Computed values

α-cristobalite SiO2(101) slab with 4.9 single Si–OH groups per square nanometer of surface, reaction O-WF5* + H2S → O-WF4(SH)* + HF (co-reactant's ligand exchange; following O-H* + WF6 → O-WF5* + HF; the grafted W is bonded to one O of the surface), slab area 1.63 nm² per cell by r2SCAN+rVV10 → E_HOMO − E_vac of the slab after the reaction step with any gaseous product removed -7.80 eV, vacuum-aligned lowest empty level of the slab after reaction and purge of any gaseous product -5.28 eV, μ_after − μ_before for the surface in this step (per cell, outward component, without any gaseous product) -0.15 e Å